DFT results

CuYSe2 (space group C2/m)
functional: r²SCAN
static dielectric constant: 14.3